First-principles data

Q: What does RPBE give for diffusion of Re in bulk bcc Mo (remark: the same calculation in r2SCAN missed its lab check)?
A: The vacancy-mediated migration barrier of substitutional Re on Mo sites, as an Re–vacancy pair is 1.44 eV.